Calculated properties

Experimentally, SiO2 (amorphous) has a mean surface energy of 0.259 J/m² (296 K, surface in air, HF solution calorimetry). Within SCAN, the (110) surface of orthorhombic tridymite (SiO2) (space group C2221) (4.4 Å thin film) (remark: doubtful: it includes the strain energy of another functional's geometry) is found to have a surface energy σ of 0.66 J/m2.
the intermetallic Au3CuSn4(100) surface (space group C2/m) (5.4 Å thin film) was studied in SevenNet-0 (machine-learned potential), where its surface energy σ equals 0.55 J/m2.
The (010) surface of tungsten zirconium silicide (WZrSi2) (space group Pmc21) (15.0 Å thin film) was studied in DFT-PBE, where its surface energy σ equals 1.94 J/m2.
the intermetallic CoIr2(0001) surface (space group P-3m1) (12.7 Å thin film) was studied in WC (remark: doubtful: it includes the strain energy of another functional's geometry), where its surface energy σ equals 2.17 J/m2.
the LiBeBO3(010) surface (space group P-1) (4.0 Å thin film) was studied in DFT-PBE (remark: doubtful: it includes the strain energy of another functional's geometry), where its surface energy σ equals 1.37 J/m2.
The (11-20) surface of NbP (space group P-6m2) (9.9 Å film) was studied in PET-OMAD-S (machine-learned potential), where its surface energy σ equals 2.42 J/m2.
Within PET-MAD-S 1.6 (machine-learned potential), the Cd3SSeTe(010) surface (space group Imm2) (11.1 Å thin film) is found to have a surface energy σ of 0.34 J/m2.
the Si2CGe(110) surface (space group I-42d) (7.0 Å thin film) was studied in SevenNet-0 (machine-learned potential), where its surface energy σ equals 0.93 J/m2.
Within SevenNet-l3i5 (machine-learned potential), the GeSb2Se2Te2(10-11) surface (space group R-3m) (3.5 Å thin film) is found to have a surface energy σ of 0.23 J/m2.
Within DFT-PBEsol, the (110) surface of CuAlTe2 (space group I-42d) (4.2 Å film) is found to have a surface energy σ of 0.37 J/m2.
Within DFT (r2SCAN), the (100) surface of Fe2AlB2 (space group Cmmm) (7.2 Å film) (remark: doubtful: it includes the strain energy of another functional's geometry) is found to have a surface energy σ of 3.23 J/m2.
Within DFT (r2SCAN), the (101) surface of copper thallium selenide (Cu2TlSe2) (space group I4/mmm) (11.0 Å thin film) (remark: doubtful: it includes the strain energy of another functional's geometry) is found to have a surface energy σ of 0.36 J/m2.
Within DFT-PBEsol, the (001) surface of orthorhombic ZnSb (space group Pbca) (4.0 Å film) is found to have a surface energy σ of 0.46 J/m2.
the NaCl-type LaSe(110) surface (6.3 Å thin film) was studied in DFT (LDA), where its surface energy σ equals 1.09 J/m2.
Within DFT (r2SCAN), the CaHfO2Te(100) surface (space group I4mm) (5.7 Å thin film) (remark: doubtful: it includes the strain energy of another functional's geometry) is found to have a surface energy σ of 1.36 J/m2.
Within DFT (LDA), the (11-20) surface of CoAl (space group R-3m) (9.4 Å film) (remark: doubtful: it includes the strain energy of another functional's geometry) is found to have a surface energy σ of 2.20 J/m2.